First-principles data

DFT-HSE06 run on diamond cubic silicon, native silicon interstitial, lowest formation energy configuration for each q finished: charge-state transition level (2+/0) referenced to the VBM = 0.64 eV, pressure coefficient of ε(+2/0) − EV = 0 meV/GPa, pressure derivative of the (+2/0) level depth below the conduction-band minimum = -18 meV/GPa
r2SCAN with HSE06 band edges run on B20 ruthenium monosilicide, substitutional fluorine impurity at the silicon site (remark: an unsure finite-size correction; spin-orbit coupling matters here, and is left out; a charge may not be stable; this method missed its lab check) finished: charge-state transition level (+/0) referenced to the VBM = 0.45 eV, charge-state transition level (+/0) under the CBM = 0.29 eV
r2SCAN+rVV10 run on S vacancy in freestanding monolayer 2H-MoS2 (remark: such values missed their lab check) finished: charge-state transition level (0/-) referenced to the VBM = 1.56 eV, charge-state transition level (0/-) under the CBM = 0.21 eV, ε(0/-1) − E_vac = -4.60 eV
r2SCAN with HSE06 band edges run on bixbyite indium oxide [Ia-3, No. 206], carbon in an interstitial position (remark: a lower state may be missing; an unsure finite-size correction; the host's gap may be too narrow) finished: charge-state transition level (4+/2+) referenced to the VBM = 2.14 eV, charge-state transition level (4+/2+) under the CBM = 0.46 eV
G0W0@r2SCAN + r2SCAN relaxation energies run on YAl3N4 [Cm, No. 8], substitutional antimony impurity at the aluminum site, alloy with ordered site occupancy, 2a crystallographic site with 4 adjacent nitrogen atoms, 1.96 Å away on average (remark: a charge may not be stable; the host's gap may be too narrow; not converged with the cell's size; not checked against measurements) finished: charge-state transition level (2+/+) referenced to the VBM = 1.96 eV, charge-state transition level (+/0) referenced to the VBM = 1.76 eV
DFT-HSE06 run on substitutional defect Ru_Mo in an unsupported 2H-MoSe2 sheet one monolayer thick (remark: such values missed their lab check) finished: charge-state transition level (0/-) referenced to the VBM = 1.74 eV, charge-state transition level (0/-) under the CBM = 0.23 eV, ε(0/-1) − E_vac = -3.98 eV
HISS run on IGZO [P2/m, No. 10], nitrogen in an interstitial position, ordered-cation model, N↑ − N↓ equivalent to 2 μB at q = +1 and 1 μB at q = 0, q = +1 not in its lowest-energy configuration but a metastable one (remark: one charge is never the lowest (negative U); this method missed its lab check) finished: charge-state transition level (+/0) referenced to the VBM = 2.36 eV, charge-state transition level (+/0) under the CBM = 1.68 eV
rev-vdW-DF2 run on substitutional H on the Se site in freestanding 1T-HfSe2 monolayer (remark: a shallow level, mostly set by the cell's size; depends on the cell's size; such values missed their lab check) finished: charge-state transition level (+/0) referenced to the VBM = 0.39 eV, charge-state transition level (+/0) under the CBM = 0.18 eV, ε(+1/0) − E_vac = -5.31 eV